SrCO₃ in P2₁/m | HSE06 | calculated E_g: 6.50 eV